Computed values

[HSE06] BaZnSeS [P2/m]: mixing enthalpy with respect to P42/m BaZnSe2 and P42/m BaZnS2 = 0.133 meV/atom